LAK on r²SCAN geometries predicts that InN (P63mc) with Sn on 1.39% of the In sites (4.5×10²⁰ cm⁻³) (periodic array of neutral dopants, at the undoped r2SCAN lattice, no spin-orbit coupling) (remark: not checked against measurements) has a doping-induced valence band edge shift (aligned at the host cores) of -0.024 eV, a spectral weight retained by the valence band edge of 99 %, a Sn-projected weight of the valence-band edge of 0.1 %, a ΔE_CBM (doped minus undoped, host cores aligned) of -0.042 eV, a CBM spectral weight of 99 % and a Sn contribution to the conduction band minimum of 0.8 %. HSE06-D3(BJ)//r²SCAN+rVV10 with a CCSD(T) cluster correction gives the etch step (*N)2(*NH)SiH + H2O(g) → (*N)2SiH(OH)···*NH2 (H2O adding across the Si-N back bond (to *NH)) on β-Si3N4(0001) with surface group densities of 6.0 nm⁻² for NH2 and 6.0 nm⁻² for NH (1.50 nm² supercell) (remark: r2SCAN+rVV10 missed its lab check on barriers) an activation barrier relative to the adsorbed reactants of 1.93 eV. r²SCAN predicts that Ni at the Σ17 (530)/[001] STGB of body-centered cubic Mo (one segregated atom for every 0.87 nm² of boundary) (remark: only its sign was checked against measurements) has a Rice-Wang strengthening energy per solute atom (positive = strengthening, negative = embrittling), solute in its most stable site on either fracture surface of -0.24 eV and a ΔW_sep (solute at its lowest-energy fracture-surface site) of -0.04 J m-2. PBEsol on HSE06 geometries predicts that Na on Sr's site next to Na on Sr's site in tetragonal SrTiO3 [I4/mcm] (charge -1, spin 1/2, about C1 symmetry, nucleus: Na with 11 O at 2.60 to 2.97 Å, part of the defect, 6.19 Å from the atom with the most spin) (remark: this charge is never the stable one; some of the distortion may be the host's own; the isotropic part lacks core polarization) has a ²³Na Fermi contact term of -0.09 MHz and an anisotropic ²³Na hyperfine constant b (A∥ = a + 2b) of 0.06 MHz. HSE06 + transition-state theory with a kT/h prefactor predicts that an N vacancy near the interface of SiO2 on the polar faces of GaN (3.9 Å into the GaN from interface 1, the Ga face, (0001), of GaN against SiO2, total charge +1, reaction: the N vacancy + H2 → 2 H on its cations) (remark: one path at one site in one model; the H2 is bound to the site; the products have a lower arrangement; not checked against measurements) has a base-10 logarithm of the reverse rate constant (s⁻¹) including zero-point energy at 125 °C of -11.3 and a base-10 logarithm of the reverse rate constant (s⁻¹) including zero-point energy at 400 °C of -1.2. harmonic transition-state theory on RPBE//rev-vdW-DF2 predicts that the reaction AlI3* → AlI2* + I* on Al-terminated θ-CuAl2(001) precovered with 2.2 Me-amd per nm² (1.83 nm² cell, Me-amd: N,N'-dimethylacetamidinate) (remark: the layer rearranges into a higher form than its reference, and a lower one may exist; the layer has a lower arrangement that the search missed; may be too fast, as any rise to the separated fragments isn't counted) has a decadic logarithm of the forward rate coefficient in s⁻¹ at 200 °C of 5.8, a decadic logarithm of the forward rate coefficient in s⁻¹ at 300 °C of 7.0 and a decadic logarithm of the forward rate coefficient in s⁻¹ at 400 °C of 7.8. r²SCAN gives an In atom (bonded to 5 O at 2.07 to 2.23 Å) in amorphous In-Zn oxide (In:Zn = 5:1) (defect-free, quenched sample 4) (remark: such values missed their lab check, which had only other elements; a learned potential made the glass) a ¹¹⁵In nuclear quadrupole coupling constant (C_Q) of -141 MHz and a quadrupolar asymmetry of 0.31. HSE06 predicts that Sn on Hf's site next to Ta on Hf's site in monoclinic HfO2 [P21/c] (net spin 1 μB at charge -2 and 2 μB at charge -3) (remark: the pair isn't bound at some charges) has a generalized coordinate change ΔQ, charge states -2/-3 of 1.73 amu^½ Å and a largest shift in atomic position between the relaxed -2 and -3 charge states of 0.09 Å. r²SCAN gives B at the Cu(111)/Ta2N(0001) coincidence interface (trigonal Ta2N, Ta-terminated) (substitutional on Cu (0.6 Å from the interface plane, one solute per 0.72 nm²), 13:9 commensurate cells, misorientation 13.9°, Ta2N strains -1.2% and -1.2%) (remark: not checked against measurements; an idealized interface, with no sites tried inside the Ta2N) a segregation energy relative to an interstitial site in bulk Cu (negative = favorable segregation) of -1.16 eV. TASK predicts that C_O near the a-HfO2/a-InGaZn4O7 interface (6.2 Å into the a-InGaZn4O7 from interface 1) (remark: one site in one model; one charge is only metastable; includes a wider rearrangement of the stack; an unsure charge correction; the same calculation in HSE06 missed its lab check) has a (+6/+5) charge transition level above the a-InGaZn4O7 VBM of 4.31 eV. rev-vdW-DF2 on r²SCAN+rVV10 geometries gives the reaction Si-H + HBr → Si-Br + H2 of one molecule with one Si-H bond in a-Si:H with C_H = 10 at.% (simulation cell: H12Si108) (reacting bond 1.49 Å long, chosen for a low transition-state energy, attacked atom Si bonded to H (1.49 Å) and three Si (2.32, 2.32, 2.35 Å), leaving atom H bonded to 1 Si) (remark: barely checked against measurements; a learned potential made the glass; other bonds change too; some cells of the glass have a lower form; probably about 0.2 eV too low, to judge by coupled cluster on molecules; the highest of 3 saddles; a higher saddle may lie on the way) an ETS (vs. free gas + empty glass) of -0.07 eV. r²SCAN gives an O atom (bonded to 1 Ga and 2 Zn; 1.49 Å from the defect) at interstitial H (charge -1; as a hydroxyl; nearest metals Zn at 2.5 Å, Zn at 2.6 Å, Zn at 2.6 Å, Ga at 2.7 Å and In at 2.7 Å) in amorphous phase of In-Ga-Zn-O with 2:1:3 cation stoichiometry (remark: not checked against measurements; a learned potential made the glass; it may ionize in a larger cell; metals trap two of the electrons, and in HSE06 such forms are almost never as stable as charge +1; without the cell's charged background, about 0.2 eV higher per unit of positive charge; with the core hole its sign may differ) an initial-state O 1s core-level binding energy shift relative to the O average in the defect-free film of 0.13 eV and an initial-state ΔBE(O 1s) vs. the same atom without the defect of 0.24 eV.